O1 Ti1 Y3 (space group Pm-3m), same cell size and shape as Y3ZrO / PBEsol / elastic stiffness c44: 55.00 GPa / maximum atom-resolved spin moment: 0.667 μB / Poisson's ratio ν_H in the Hill approximation: 0.255 / aggregate compressional wave velocity V_P: 4.804 km/s / polycrystalline shear wave velocity: 2.754 km/s / elastic Debye temperature θ_D: 326.8 K
Lu5Se4O (space group I4/mmm) / SevenNet-l3i5 (machine-learned potential) / elastic stiffness c44: 21.74 GPa / Poisson's ratio ν_H in the Hill approximation: 0.322 / aggregate compressional wave velocity V_P: 3.386 km/s / polycrystalline shear wave velocity: 1.733 km/s / elastic Debye temperature θ_D: 209.9 K
CuAl2O4 (space group P-42m) / MACE-MPA-0 (machine-learned potential) / elastic stiffness c44: 51.53 GPa / Poisson's ratio ν_H in the Hill approximation: 0.320
Se1 Te4 Zn5 (space group I-4) / SevenNet-0 (machine-learned potential) / elastic stiffness c44: 20.33 GPa / Poisson's ratio ν_H in the Hill approximation: 0.346 / aggregate compressional wave velocity V_P: 3.427 km/s / polycrystalline shear wave velocity: 1.664 km/s / elastic Debye temperature θ_D: 182.6 K
Ir6 Ti1 V1 (space group P-6m2) / SevenNet-0 (machine-learned potential) / elastic stiffness c44: 60.44 GPa / Poisson's ratio ν_H in the Hill approximation: 0.390 / aggregate compressional wave velocity V_P: 4.584 km/s / polycrystalline shear wave velocity: 1.949 km/s / elastic Debye temperature θ_D: 269.8 K
C1 Cl6 Sr6 Te1 (space group P4/mmm) / PBEsol / elastic stiffness c44: 11.89 GPa / Poisson's ratio ν_H in the Hill approximation: 0.262 / aggregate compressional wave velocity V_P: 4.205 km/s / polycrystalline shear wave velocity: 2.388 km/s / elastic Debye temperature θ_D: 253.4 K
MnFeGe2 (space group P4/mmm), on the lattice of MnFeSi2 / PET-OMat-S (machine-learned potential) / elastic stiffness c44: 119.9 GPa / Poisson's ratio ν_H in the Hill approximation: 0.336 / aggregate compressional wave velocity V_P: 6.915 km/s / polycrystalline shear wave velocity: 3.433 km/s / elastic Debye temperature θ_D: 519.9 K
tetragonal SrCuO2 / SevenNet-l3i5 (machine-learned potential) / elastic stiffness c44: 45.01 GPa / Poisson's ratio ν_H in the Hill approximation: 0.267 / aggregate compressional wave velocity V_P: 5.841 km/s / polycrystalline shear wave velocity: 3.295 km/s / elastic Debye temperature θ_D: 457.7 K